DFT (r2SCAN) predicts that grain boundary diffusion of Mn along the Σ5 (210)[001] symmetric tilt grain boundary in fcc Ir (remark: this method missed its lab check) has a migration energy of the substitutional manganese–iridium vacancy complex along [001] of 1.61 eV, a migration energy of the substitutional manganese–iridium vacancy complex along [1-20] of 1.78 eV, an E_m of the Mn interstitial/interstitialcy along [001] of 1.31 eV and an E_m of the Mn interstitial/interstitialcy along [1-20] of 1.81 eV.